Simulation summary

* amorphous SiO₂ surface with an OH density of 4.1 nm⁻², tricarbonyl(trimethylenemethane)ruthenium adsorbed on a full inhibitor layer of CF3COOH (bound by CF3COOH + OH* → C2O2F3* + H2O; 3.4 per nm²), less one molecule per cell,, lateral cell area 1.45 nm², under 10 Pa of gas: transition-state theory on HSE06-D3(BJ)//r2SCAN+rVV10 (remark: not checked against measurements; one patch of a glass that a learned potential made; the slab has a lower form; with estimated vibrations) log10 of the equilibrium site occupancy (fraction of sites) by the intact molecule at 250 °C, neglecting reactions -8.7
* Ir(111)-(2×2)-O (θ = 1/4, fcc sites), C atom (in C3H9Si; bonded to 3 H and Si; one of 3 alike) of reacted SiHMe3 (split into C3H9Si (on O) and H (on O)), surface concentration Γ = 0.98 nm⁻²: r2SCAN on r2SCAN+rVV10 geometries (remark: other products may be lower) ground-state QTAIM charge of C -0.76 e, Bader atomic charge q(C) in the core-hole final state, hole charge counted -1.44 e, extra electrons in the adsorbate's Bader volumes with the core hole relative to the ground state (overestimate of charge transfer) 0.24, difference between the highest and lowest initial-state C 1s shifts of like atoms 0.19 eV
* Ti-doped polar orthorhombic Hf₀.₅Zr₀.₅O₂ (Pca2₁) with Ti on 12.5% of cation sites, (001) thin film under 0% biaxial strain, one quasirandom Hf₁₄Zr₁₄Ti₄O₆₄ supercell: r2SCAN+rVV10 volume per cation 32.94 Å^3, mean polar displacement of the anions from their fluorite sites 0.275 Å, in-plane film stress, averaged over the two in-plane directions (tensile > 0) -0.1 GPa
* amorphous HfO₂ surface with an OH density of 6.7 nm⁻², reaction [C5H7O2]* + Hf(NMe2)4 → NMe2* + [C5H7O2]Hf(NMe2)3* (Hf(NMe2)4 = tetrakis(dimethylamido)hafnium) at a full inhibitor layer of acetylacetone (enol) (bound by Hacac + OH* → C5H7O2* + H2O; 3.3 per nm²), lateral cell area: 1.19 nm²: optB88-vdW//r2SCAN+rVV10 (remark: not checked against measurements; a product has no bond to the surface, and might desorb; one patch of a glass that a learned potential made) ΔE_rxn (separated reactants → adsorbed products) -0.85 eV
* a-InGaZnO (In:Ga:Zn = 1:1:4), Zn atom (bonded to 3 O; to 4 O without the defect; 2.36 Å from the defect) at an O vacancy holding one H (charge -1; as H on metal; the missing O was bonded to 1 Ga and 3 Zn; nearest metals Ga at 1.7 Å, Zn at 2.0 Å, Zn at 2.5 Å, Zn at 2.6 Å and Zn at 3.3 Å): r2SCAN (remark: such values missed their lab check; a learned potential made the glass; it may ionize in a larger cell; metals trap two of the electrons, and in HSE06 such forms are almost never as stable as charge +1; includes a lasting rearrangement of the glass) ⁶⁷Zn NMR quadrupolar coupling parameter C_Q 37.4 MHz, η (EFG) 0.60
* a-InGaZnO (In:Ga:Zn = 1:1:2), Ga atom (neighbours O at 1.83, 1.85, 1.86 and 1.97 Å; nearest metal Zn at 3.18 Å), defect-free, melt-quenched sample 5: r2SCAN ΔSCF (remark: not checked against measurements; a learned potential made the glass) Ga 2p XPS binding energy shift vs. the mean over Ga atoms in the defect-free film -0.06 eV
* low-density non-crystalline InGaZnO₄ (mass density 5.24 g/cm³), In atom (bonded to 5 O; to 6 O without the defect; 2.07 Å from the defect) at an O vacancy (charge 0; the missing O was bonded to 2 In and 2 Zn; nearest metals In at 1.7 Å, Zn at 1.9 Å, In at 2.1 Å, Zn at 2.1 Å and Ga at 3.4 Å): LAK on r2SCAN geometries (remark: such values missed their lab check, which had only other elements; a learned potential made the glass) ¹¹⁵In quadrupolar coupling constant C_Q -196 MHz
* cubic Ge (Fd-3m, No. 227), coherent twin boundary with (111) as the twin plane, free-electron density of 2×10²⁰ /cm³: LDA on r2SCAN geometries (remark: not checked against measurements) fault energy per unit area 31.9 mJ/m²
* isolated neutral He–Cs diatomic system, zero of energy at infinitely separated atoms, lowest electronic state obtained: scalar-relativistic r2SCAN (remark: not checked against measurements) two-body interaction energy at 0.35 Å separation 667.7 eV, two-body interaction energy at 0.4 Å separation 485.9 eV, two-body interaction energy at 0.45 Å separation 365.8 eV, two-body interaction energy at 0.5 Å separation 281.8 eV, two-body interaction energy at 0.6 Å separation 173.1 eV, two-body interaction energy at 0.7 Å separation 109.2 eV
* LaF₃ (0001), ligand transfer F* + SiCl2(CH3)2 → Cl* + SiFCl(CH3)2, which hands Cl to a top La atom (originally bonded to 9 F), lateral cell area of 1.33 nm²: RPBE//r2SCAN+rVV10 (remark: not checked against measurements; other bonds change too) overall reaction energy, separated reactants to separated products -0.30 eV, ΔE_rxn (separated reactants → adsorbed products, before desorption) -0.14 eV, desorption energy of the volatile product -0.16 eV
* Si–N bond cleavage in Si(OH)₃-NHBH₂ (a cluster model of SiBN) by HF₂⁻ in aqueous solution, 3 additional explicit water molecules, 1 M etchant, associative mechanism: ωB97M-V/C-PCM//B3LYP-D4 (remark: this method missed its lab check; the change with temperature is unreliable; ωB97M-V's Si-N barriers are far below those from measured etch rates) lg(k/s⁻¹) per bond from Eyring theory at 80 °C and c(etchant) = 1 mol/L 0.3
* addition VOCl₃(g) + N₂H₄(g) → V(NH₂NH)(OH)Cl₃(g): ωB97M-V//ωB97X-D3(BJ) (remark: not checked against measurements) Δ‡H at 298 K (singlet PES, referenced to separated reactants) 95.4 kJ/mol
* bare Ru(0001), C atom (bonded to 3 H and N; one of 6 alike) of intact adsorbed ZrCp(NMe2)3, coverage 0.99 per nm²: PBEsol ΔSCF on r2SCAN+rVV10 geometries (remark: its lab check passed, but had no case like this) EB(C 1s) (EF = 0, calibrated to one experimental line) 285.45 eV
* Mo(110) with a terrace Br coverage of 0.9 nm⁻², etch step *Mo + *Br → MoBr(g) (the Mo is an adatom, and takes Br from the terrace), lateral cell area of 1.12 nm²: r2SCAN+rVV10 Mo-Br separation at the saddle point (bond formed in the reaction) 2.80 Å, length of the shortest of 3 scissile Mo-Br bonds in the transition-state geometry 2.75 Å, length of the longest of 3 scissile Mo-Br bonds in the transition-state geometry 5.22 Å, ω_imag at the TS, lower bound on its absolute value 57 cm⁻¹
* non-crystalline In-Ga oxide of metal composition In:Ga = 3:1, O atom (neighbours Ga at 1.84 Å (which has 3 O), Ga at 1.95 Å (4 O), In at 2.20 Å (6 O); 2.4 Å from the defect) at an O vacancy holding one H (charge +1; as H on metal; the missing O was bonded to 1 In and 2 Ga; nearest metals Ga at 1.8 Å, Ga at 2.2 Å, In at 2.3 Å, In at 3.2 Å and Ga at 3.2 Å): r2SCAN (remark: such values missed their lab check; a learned potential made the glass) ¹⁷O quadrupolar coupling constant C_Q 4.13 MHz, η (EFG) 0.58
* cubic AlAs, Hf substitutional on Al, charge +1, defect conc. 1E20 cm-3, w/o free-carrier scattering: r2SCAN + T-matrix and Boltzmann transport (remark: this method missed its lab check on dopants that give free carriers; the defect's scattering is probably a little low) avg. phonon-defect scattering rate (ΔIFC only, f = 0.5 THz) 0.029 ns⁻¹, avg. phonon-defect scattering rate (ΔIFC only, f = 1 THz) 0.52 ns⁻¹, avg. phonon-defect scattering rate (ΔIFC only, f = 1.5 THz) 3.4 ns⁻¹, avg. phonon-defect scattering rate (ΔIFC only, f = 2 THz) 16 ns⁻¹, avg. phonon-defect scattering rate (ΔIFC only, f = 3 THz) 56 ns⁻¹, avg. phonon-defect scattering rate (ΔIFC only, f = 4 THz) 37 ns⁻¹
* gaseous NiCl2(NH3)⁻, anion of: amminedichloronickel: ωB97M-V//ωB97X-D3(BJ) multiplicity of the most stable spin state 2
* otherwise clean Si(001)-2×1 with one C atom as the first atom's dimer partner, reaction H* + H* → H2(g) (recombinative desorption) at neighbouring atoms of two dimers in one row (Si-H and Si-H), 2.36 nm² slab cell: transition-state theory on r2SCAN+rVV10 (remark: this method missed its lab check on barriers) log₁₀ of the first-order rate constant for barrier crossing at 400 °C, in s⁻¹ -2.3, log₁₀ of the first-order rate constant for barrier crossing at 600 °C, in s⁻¹ 1.3, log₁₀ of the first-order rate constant for barrier crossing at 800 °C, in s⁻¹ 3.5, log₁₀ of the first-order rate constant for barrier crossing at 1000 °C, in s⁻¹ 5.1
* an isolated pair of neutral Be and Ne atoms, lowest electronic state found, spin-unrestricted: scalar-relativistic r2SCAN number of spin-up minus spin-down electrons with the atoms 2 Å apart 0.00, number of spin-up minus spin-down electrons with the atoms 2.2 Å apart 0.00, number of spin-up minus spin-down electrons with the atoms 2.4 Å apart 0.00, number of spin-up minus spin-down electrons with the atoms 2.6 Å apart 0.00, number of spin-up minus spin-down electrons with the atoms 2.8 Å apart 0.00, number of spin-up minus spin-down electrons with the atoms 3 Å apart 0.00
* wurtzite GaN (P6₃mc, No. 186), Au substitutional on Ga, lowest-energy configuration for each charge state: r2SCAN (remark: not checked against measurements) (0/1−) thermodynamic transition level above the valence band edge 1.19 eV, ∂(ε(0/-1) − E_VBM)/∂P 5 meV/GPa, d(EC − ET)/dp, 0/-1 level 31 meV/GPa
* zinc-blende InP (F-43m, No. 216), Ge substitutional on P, charge -1, atom: In with 1 Ge at 2.55 Å and 3 P at 2.58 Å, 2.5 Å from the defect: r2SCAN ΔSCF (remark: such values missed their lab check, which had only other elements; one k-point can split like atoms by about 0.3 eV) ΔBE(In 3d) vs. defect-free bulk -0.61 eV, initial-state component of the indium 3d XPS chemical shift, referenced to the defect-free host -0.55 eV, final-state relaxation contribution to the In 3d BE shift from the perfect-lattice value -0.06 eV
* gaseous Zr(MeCp)2Me(OMe), name: methoxo(methyl)bis(methylcyclopentadienyl)zirconium: ωB97X-D3(BJ) MeCp-Zr-MeCp angle 130 degrees, MeCp-Zr-O angle 108 degrees
* orthorhombic Ba1 Pb6 Rh3 (Cmcm, No. 63), r²SCAN meta-GGA geometry, axes labelled b, a, c from longest to shortest: LAK average Fermi velocity 5.25 ×10⁵ m/s
* hydroxyl-covered (0001) face of alpha-Al₂O₃ with 15.3 bridged OH groups/nm², loss peak (mostly the O-H stretch of OH bonded to two Al; the higher in wavenumber of 2 such) in the infrared difference spectrum (after less before, reacting groups only, field normal to the surface, 20 cm-1 line width) of the step O-H* + HfI4 → O-HfI3* + HI, lateral cell size 1.4 nm²: r2SCAN+rVV10 (remark: not checked against measurements; the product may have lower forms) lost infrared intensity, normalised to one cell and quoted for a single line of matching height 37 km/mol
* isolated neutral Mg–Pd diatomic system, zero of energy at infinitely separated atoms, lowest electronic state obtained: scalar-relativistic MP2 (remark: not checked against measurements) two-body interaction energy at 1.2 Å separation 36.80 eV, two-body interaction energy at 1.3 Å separation 22.66 eV, two-body interaction energy at 1.4 Å separation 13.83 eV, two-body interaction energy at 1.5 Å separation 8.202 eV, two-body interaction energy at 1.6 Å separation 4.569 eV, two-body interaction energy at 1.8 Å separation 0.675 eV
* gaseous In(allyl), name: (allyl)indium: ωB97X-D3(BJ) (remark: a structure keeps a stray imaginary mode) charge on the In atom from Hirshfeld population analysis (HPA) 0.28 e, q_Hirshfeld(allyl) -0.28 e
* O vacancy with added H near the amorphous SiO₂/amorphous InGaZnO₄ interface (model 2), 1.7 Å from interface 1 on the amorphous SiO₂ side: HSE06 (remark: one site in one model; the passivant doesn't stay bonded at the defect; includes a wider rearrangement of the stack; an unsure charge correction; its depth differs with its charge; this method missed its lab check) ε(+3/-1) − E_VBM, a-InGaZnO₄ 2.54 eV
* Al-terminated C2/m CuAl(001) under a thin melt-quenched SiO2 layer, layer of 39 atoms per nm², mean of 2 samples, cut with its top layer 0.22 Å above the next (Al) layer, termination variant 1, 146 Å² surface cell, cell with β = 125°: r2SCAN (remark: not checked against measurements; a learned potential made the layer; the bare face reconstructs in this cell) k∥-conserving fraction of electron reflection 0.32, interband reflection probability of electrons 0.58
* clean Ge(001) 2×1, reaction SiH3CH3(g) → SiH2CH3* + H* (dissociative adsorption; SiH2CH3 goes to the Ga atom and H to the Ge atom) at the two atoms of one dimer (bare Ge and bare Ga), 2.56 nm² slab cell: RPBE//r2SCAN+rVV10 (remark: not checked against measurements) adsorption energy prior to reaction, negative for binding 0.13 eV, energy change from the separated reactants to the product, at the best site located -0.27 eV
* reaction Ti(CH3CH(CH3)O)2(NH)* + H* → Ti(CH3CH(CH3)O)(NH)* + CH3CH(CH3)OH* on N/Ti-terminated TiN(100): harmonic transition-state theory on rev-vdW-DF2 (remark: this method missed its lab check on barriers; the saddle is only one stage's, and another may be higher; DFT didn't follow the whole path) log₁₀(k1/s⁻¹), forward step, per site with θ = 1 for each adsorbed reactant, T = 200 °C -5.1, log₁₀(k1/s⁻¹), forward step, per site with θ = 1 for each adsorbed reactant, T = 300 °C -2.1, log₁₀(k1/s⁻¹), forward step, per site with θ = 1 for each adsorbed reactant, T = 400 °C 0.1
* single Al adatom on the fcc Al (311) surface, unreconstructed: RPBE (remark: the same calculation in r2SCAN missed its lab check; no saddle was resolved above the path's highest minimum; the saddle point is unconfirmed) Em∥, migration barrier in the [0-11] direction 0.30 eV, overall activation energy of [0-11]-direction diffusion (formation and migration combined) 0.49 eV
* rutile TiO₂ codoped with 1 B_Ti and 1 F_O per 8 f.u., configuration: lowest energy found, geometry: stress-free, space group: P1, axes: ideal rutile with a ≤ b, single domain, 0 K, fixed strain: r2SCAN+rVV10 with PBEsol's Born charges and ε∞ (remark: this method missed its lab check; the cell is polar, so this may be a frozen ferroelectric's response; undoped rutile TiO2 comes out much too soft) smallest eigenvalue of the static dielectric tensor 59.2, second-largest eigenvalue of the total (electronic + ionic) dielectric tensor 68.5, maximum static dielectric eigenvalue ε_max 100